First-principles data

With MACE-MPA-0 (machine-learned potential), we obtain for Sn5ZnO6 (Cm) a volume of 19.5 Å³/atom.

Calculations on B4N3P (Amm2) with PET-OMat-S (machine-learned potential) yield a volume of 7.4 Å³/atom.